Compound	Space group	Case	Method	Result	expt.
CrTi5Sb2	I4/mcm	-	DFT (r2SCAN)	net magnetic moment μ 0.00 μ_B/atom	-
VCrO4-III	-	transition: Néel	r2SCAN+U fit to orders, Monte Carlo	antiferromagnetic ordering temperature T_N by total-energy mapping 28 K	Néel temperature 50 K (VCrO4 type, approximate)
NbNTe	P4/nmm	-	r2SCAN+rVV10	volume 18.9 Å³/atom	-
BaCu6As2	P4/mmm	-	DFT (r2SCAN)	heat of formation -0.33 eV/atom	-
FeMnS2	Pmn2_1	-	DFT (r2SCAN)	largest atomic magnetic moment 4.05 Bohr magnetons; magnetization 0.00 T; FM stabilisation energy against the most favourable competing order -210 meV per magnetic atom	-
Ni7V4Sb4	P-42m	-	DFT (r2SCAN)	mass density 8.47 g/cm3; energy above the convex hull of competing phases 151 meV per atom; cohesive energy (E_coh) 4.19 eV/atom; total DOS at the Fermi energy 0.57 per eV per atom	-
MnSO4	I-4	-	PBEsol+U+V (U and V by linear response)	DFT+U+V bandgap Eg (PBEsol functional) 4.81 eV	-
cubic YOF	F-43m	-	DFT (r2SCAN)	mass density 5.28 g/cm3; cohesive energy (E_coh) 6.78 eV/atom	YOF (rhombohedral, R-3m): density 5.23 g/cm³ (powder, X-ray density, X-ray diffraction)
Cs3TeI	Pnma	-	DFT (PBE)	volume 60.0 Å³/atom	-
NaCu4O(PO4)2Cl	P21/c	-	r2SCAN+rVV10	net magnetic moment μ 0.00 μ_B/atom	-
fresnoite-type V3K2O8	-	-	r2SCAN+U	volume 16.0 Å³/atom	-
RbCuO2	Cmcm	-	hybrid DFT (HSE06)	theoretical band gap 3.02 eV	-